free-standing Hf0.5Zr0.5O2 slab (parent phase: monoclinic P21/c, orientation: (111), cation layers: 6), Hf and Zr in alternate planes, bare, doped with 2 Y for Hf and 1 O vacancy per 49 Å² cell, dopants in the middle layers by r²SCAN on r²SCAN+rVV10 geometries (remark: not checked against measurements) → solution energy relative to bixbyite Y2O3 and monoclinic HfO2 0.689 eV per Y, absolute change on doping in the vacuum-level difference between the two faces 0.25 eV